Calculated properties

spin-polarized r²SCAN+rVV10 on geometries relaxed without spin predicts that a shorted capacitor of polar (Pca21) Hf0.5Zr0.5O2 (001) between Ti-ended TiN(111) electrodes (8 cation planes thick, ordered alloy, rock-salt TiN strained to fit the film, abrupt single-domain model, polarization counted from cubic fluorite, with W in place of all the outermost cations and 1 O added for each outermost cation at its top interface, at the top electrode) (remark: the same calculation in r2SCAN+rVV10 missed its lab check; sensitive to spin; includes any change in the interface's bonding) has an n-type SBH difference between polarization states (away from minus toward the electrode) of -0.11 eV.